First-principles data

compound	symmetry	case	functional	remark	result
CuPd(HCO3)(NO3)3	P21	-	r2SCAN+U+rVV10	-	incompressibility 16 GPa
CaSc22TcSe24S24	P1	-	r2SCAN	the magnetic order is undecided	maximum local magnetic moment 1.96 Bohr magnetons; magnetization 0.02 T; FM stabilisation energy against the most favourable competing order -0.8 meV per magnetic atom
Cu3AuZn2	C2/m	-	r2SCAN	-	incompressibility 141 GPa
Nd(NH2SO3)3·2H2O	P-1	-	r2SCAN+D4	-	ΔEf -1.25 eV/atom
Ca4MgNi	F-43m	(100) surface, no spin	r2SCAN	-	surface energy σ 0.65 J m⁻²
RbInO2	R-3m	-	r2SCAN	-	atomic volume 15.5 Å3/atom
SrSnTe2	Pm	temperature: 300, doping: 20	scattering in proportion to the density of states in r2SCAN with spin-orbit coupling	-	S (n-type, 10²⁰ cm⁻³, 300 K, τ ∝ 1/DOS) -4 μV/K; Seebeck coefficient α at room temperature for 10²⁰ cm⁻³ hole doping with relaxation time τ ∝ 1/DOS 44 μV/K
LuV6S8	P2/m	-	r2SCAN	-	magnetic moment 0.00 Bohr magnetons per atom
Ba3O2(O2)	P4/nmm	-	r2SCAN	without LO-TO splitting	highest Γ-point phonon frequency 917 1/cm
Tb5ZrN6	C2/m	-	r2SCAN	-	E_hull (compound itself excluded from the hull) -7 meV per atom; density of states at the Fermi level 0.13 per eV per atom
MgZr7TaAl2Pb4N4	Pm	-	r2SCAN	-	ΔEf -0.90 eV/atom
Na7ZnAlSi3O12	P1	-	r2SCAN	-	STH binding energy 1.09 eV; self-trapped hole (STH) level above Ev 2.28 eV